First-principles data

HfTe4 [P4/mcc], (110) surface, 9.2 Å film / r2SCAN meta-GGA / calculated min. direct gap 0.416 eV